DFT results

With GGA-PBEsol, we obtain for Ru at the Σ11 (332)[1-10] symmetric tilt grain boundary in bcc Mo (1.07 solute atoms per nm²) (remark: the same calculation in r2SCAN missed its lab check) a most negative segregation energy among the sites, from the most stable site in bulk Mo (negative = attractive) of -1.25 eV.